Calculated properties

According to RPBE on rescaled rev-vdW-DF2 geometries, Sb in place of one Ti atom 1.0 Å below the Si-terminated C49-TiSi2(021) surface (axes a < c < b, Sb relaxes off the site) (remark: the same calculation in rev-vdW-DF2 missed its lab check on pure metals; the real surface would probably be partly covered by its own adatoms; metastable, as the impurity lies lower away from the site) has an energy change on replacing one titanium atom with antimony drawn from gaseous SbH3 less 3/2 H2, the removed atom going to solid titanium of 1.23 eV.